According to DFT (r2SCAN), α-Sr3(PO4)2 (R-3m) has a G of 49 GPa and a modulus of elasticity of 127 GPa.
At the r2SCAN+rVV10 level, Ca4HfSi4O14·5H2O (P1, No. 1) shows a cell volume per atom of 10 Å³ per atom.
At the r2SCAN+U level, gammas-FeLi2SiO4 shows a ρ of 3.22 g/cm³ and an E_hull (compound itself excluded from the hull) of -23 meV atom⁻¹.
At the a learned potential, on a structure that the potential relaxed and DFT didn't level, LiBC7 (Pnma, No. 62) shows a volume of the MLFF-optimized structure without DFT optimization of 8.80 Å³ per atom, a MLIP formation energy (MLIP-relaxed structure, no DFT relaxation) of -0.086 eV atom⁻¹ and a ΔE_MLIP vs. competing phases (MLIP-relaxed, not DFT-relaxed) of 71 meV atom⁻¹.
According to r2SCAN+rVV10, MgScSbO5 (Cmc21) has a ρ of 4.45 g/cm³, an E_hull (compound itself excluded from the hull) of 53 meV atom⁻¹ and an atomization energy per atom of 5.58 eV atom⁻¹.
At the hybrid DFT (HSE06) level, VO (P63/mmc) shows an E_form of -2.5 eV atom⁻¹. Measurements on VO (face-centred cubic, Fm-3m) find a formation enthalpy of -431.8 kJ/mol (298 K).
At the DFT (r2SCAN) level, BiAlO3 (P-1) shows an E_form of -2.2 eV atom⁻¹.
According to DFT (r2SCAN), AlFe2Si4 (Fmm2, No. 42) has a magnetization M of 0.0 μB per atom.
According to DFT (r2SCAN), Fe3C4H6S3 (C2/m) has a magnetization M of 0.0 μB per atom.
According to r2SCAN+rVV10, CaCr2Te4 (Fd-3m) has a G of 9 GPa and a modulus of elasticity of 25 GPa.
According to DFT (r2SCAN), CuMn2(110) surface (I4/mmm, No. 139) has a work function Φ of 4.7 eV.
According to DFT (r2SCAN), Mg3Mo (P4/nmm) has a cell volume per atom of 21 Å³ per atom.
According to spin-polarised G0W0@r2SCAN+U (with PBEsol+U's spin-orbit coupling added), VFeLi2O4 (I-4m2, No. 119) (start: r²SCAN+U) has a G0W0(r2SCAN+U) quasiparticle gap including SOC of 1.55 eV, a spin splitting of the conduction band edge (G0W0 on r2SCAN+U with SOC) of 0.00 eV and a lowest unoccupied d level relative to the conduction band minimum from G₀W₀ on top of r²SCAN+U including spin-orbit coupling of 0.00 eV.
At the r2SCAN+U level, NiGeO3 (R-3, No. 148) shows a ρ of 6.18 g/cm³.
At the DFT (r2SCAN) level, MgVO2 (P2/c) shows a largest site-resolved magnetic moment of 2.06 μ_B, a saturation magnetisation μ_0M_s of 0.00 T and an energy gain of the FM state over the most stable alternative spin configuration of -404 meV per magnetic atom.
At the DFT (r2SCAN) level, Co2HfAl (Fm-3m) shows a cell volume per atom of 14 Å³ per atom.